First-principles data

Calculations on the Hf-Fe-Pd compound HfFe₂Pd₅ [I4/mmm, #139] with r²SCAN yield a density of 11.50 g/cm³, an energy above competing phases of 59 meV/atom, a cohesive energy of 4.98 eV/atom and a states at Fermi level of 0.63 per eV per atom.
With r²SCAN, we obtain for the hafnium zirconium carbide Hf₆Zr₂C [P3̄m1, #164] a density of 11.32 g/cm³, an energy above competing phases of 28 meV/atom, a cohesive energy of 6.59 eV/atom and a states at Fermi level of 0.57 per eV per atom.
Calculations on Ba2Sr2BeO5 [Immm] with r²SCAN yield a density of 5.46 g/cm³, an energy above competing phases of 76 meV/atom and a cohesive energy of 5.41 eV/atom.
With r²SCAN, we obtain for the cesium bismuth molybdenum selenide CsBiMoSe₅ [P1, #1] a density of 5.36 g/cm³, an energy above competing phases of 47 meV/atom and a cohesive energy of 3.36 eV/atom.